First-principles data

With r²SCAN, we obtain for BaCu4As2 in No. 166 (ε_biax = -1.6% in the (0001) plane) a density of states within about 0.2 eV of the Fermi level of 0.269 states/eV per atom, an energy relative to the unstrained cell of 6.083 meV/atom and a mean in-plane stress, positive in tension of -3.137 GPa.